Calculated properties

gaseous Y(MeCp)3⁺ (doublet, cation of: tris(methylcyclopentadienyl)yttrium) was studied in ωB97X-D3(BJ), where its net Hirshfeld charge on the Y atom equals 0.53 e, its least positive Hirshfeld charge on one methylcyclopentadienyl ligand equals 0.04 e, its most positive Hirshfeld charge on one methylcyclopentadienyl ligand equals 0.35 e, its Hirshfeld spin population ρ_spin(Y) equals -0.02, its lowest Hirshfeld spin population on one methylcyclopentadienyl ligand equals 0.15 and its highest Hirshfeld spin population on one methylcyclopentadienyl ligand equals 0.68.
gaseous YCp⁻ (doublet, anion of: (cyclopentadienyl)yttrium) was studied in ωB97X-D3(BJ), where its net Hirshfeld charge on the Y atom equals -0.44 e, its Hirshfeld charge of the cyclopentadienyl ligand equals -0.56 e, its Hirshfeld spin population ρ_spin(Y) equals 0.76 and its Hirshfeld spin population of the cyclopentadienyl (Cp) group equals 0.24.
Within ωB97X-D3(BJ), gaseous YCl3⁻ (doublet, anion of: yttrium trichloride) is found to have a net Hirshfeld charge on the Y atom of 0.19 e, a q_Hirshfeld per Cl atom of -0.40 e, a Hirshfeld spin population ρ_spin(Y) of 0.94 and an integrated spin density on each Cl atom (Hirshfeld partitioning) of 0.02.
gaseous YCl2 (name: yttrium dichloride) was studied in ωB97X-D3(BJ), where its net Hirshfeld charge on the Y atom equals 0.60 e, its q_Hirshfeld per Cl atom equals -0.30 e, its Hirshfeld spin population ρ_spin(Y) equals 0.96 and its integrated spin density on each Cl atom (Hirshfeld partitioning) equals 0.02.
Within ωB97X-D3(BJ), gaseous YH2(NH2) (name: amidodihydridoyttrium) is found to have a net Hirshfeld charge on the Y atom of 0.82 e, a Hirshfeld charge per terminal H on the central Y atom of -0.28 e and a Hirshfeld charge on the NH2 ligand of -0.26 e.
gaseous YI3⁺ (doublet, cation of: yttrium triiodide) was studied in ωB97X-D3(BJ), where its net Hirshfeld charge on the Y atom equals 0.84 e, its minimum Hirshfeld atomic charge q(I) equals -0.07 e, its most positive iodine Hirshfeld atomic charge equals 0.11 e, its Hirshfeld spin population ρ_spin(Y) equals 0.01, its lowest Hirshfeld spin population among the iodine atoms equals 0.00 and its maximum Hirshfeld spin population ρ_s(I) equals 0.49.
gaseous YHEt2 (name: diethylhydridoyttrium) was studied in ωB97X-D3(BJ), where its net Hirshfeld charge on the Y atom equals 0.68 e, its net Hirshfeld charge on the single-atom hydrogen ligand of the central yttrium equals -0.28 e and its net Hirshfeld charge on each C2H5 ligand equals -0.20 e.